First-principles data

Task: estimate the N12 result for CsKIn2F6 (R3, no. 146).
Answer: mean atomic volume 19.7 Å³/atom

Task: estimate the HSE06 result for TaNb4(001) (I4/m, no. 87) (8.2 Å film).
Answer: calculated band gap 0.00 eV

Q: What does TASK give for ScCr2Te4 (C2/m, no. 12)?
A: The DOS near E_F (about ±0.2 eV) is 0.321 states/eV per atom, the spin polarisation of the electronic states near the Fermi level is 99.94 % and the largest single-site spin moment (m_max) is 3.784 Bohr magnetons.

Q: What does r2SCAN+rVV10 give for Sr3Au2In7(100) (C2/m, no. 12) (5.0 Å film)?
A: The DOS near E_F (about ±0.2 eV) is 0.633 states/eV per atom.

Q: What does MACE-MPA-0 (machine-learned potential) give for neutral antisite palladium on the rhodium sublattice (next to 4 Pd, 6 Rh and 2 Ru) in RuRh5Pd2 (I4/mmm, no. 139) (32-atom cell, from the pure elements)?
A: The defect formation enthalpy ΔH_f is 0.13 eV.

Task: estimate the r2SCAN+rVV10 result for a neutral In-on-Al antisite (next to 3 As and 1 P) in In3AlP3As (Cm) (32-atom cell, from the pure elements).
Answer: defect formation enthalpy ΔH_f 0.69 eV

Task: estimate the r2SCAN result for Sc4Te4Se (C2/m, no. 12).
Answer: DOS near E_F (about ±0.2 eV) 0.448 states/eV per atom

Task: estimate the MS0 result for Ca2Au3Al4Si2 (Cmmm) (remark: doubtful: it includes the strain energy of another functional's geometry).
Answer: ΔH_f -0.64 eV/atom

Q: What does r2SCAN give for a neutral scandium vacancy in ScTiMn4 (F-43m, no. 216) (24-atom cell) (remark: doubtful)?
A: The DOS near E_F (about ±0.4 eV) is 0.954 states/eV per atom, the spin polarisation of the electronic states near the Fermi level is -16.22 %, the net spin magnetisation per cell is 16.61 Bohr magnetons and the largest single-site spin moment (m_max) is 2.514 Bohr magnetons.

Task: estimate the TPSS result for cadmium at the indium position in InAl3P4 (R3m, no. 160) (1 in 4) (remark: doubtful: the moment doesn't fit the electron count, so bands are partly filled on this k-mesh).
Answer: net spin magnetisation per cell 0.556 Bohr magnetons and largest single-site spin moment (m_max) 0.074 Bohr magnetons

Q: What does PBEsol give for the (11-20) surface of MoN2 (P-6m2) (8.7 Å film)?
A: The surface energy per unit area is 3.33 J m⁻².

Q: What does PBEsol give for a neutral niobium vacancy in NbWTi2C4 (R-3m, no. 166) (32-atom cell)?
A: The DOS near E_F (about ±0.4 eV) is 0.302 states/eV per atom.